hexagonal WC (P-6m2), P substituting for C, 1 in 18
functional: r2SCAN meta-GGA
density of states within about 0.4 eV of the Fermi level: 0.125 states/eV per atom

cupric oxide (P4$_{2}$/mmc, no. 131)
functional: DFT (PBE)
density of states within about 0.4 eV of the Fermi level: 0.586 states/eV per atom